Simulation summary

* amorphous SiO2 film surface with an areal OH density of 4.1/nm², reaction O-H* + Ru(acac)2(CO)2 → O-Ru(acac)(CO)2* + Hacac (Ru(acac)2(CO)2 = bis(acetylacetonato)dicarbonylruthenium) at a full inhibitor layer of acetic acid (bound by AcOH + OH* → C2H3O2* + H2O; 3.4 per nm²), less one molecule per cell,, slab cell with a surface area of 1.45 nm²: r2SCAN+rVV10 (remark: one patch of a glass that a learned potential made; the slab has a lower form) TS H···O distance, shorter reacting contact 1.01 Å, larger reactive H-O separation at the transition state 1.45 Å, shortest of 3 reacting Ru–O distances in the TS geometry 2.10 Å, largest of 3 reacting Ru–O interatomic distances at the saddle point 2.82 Å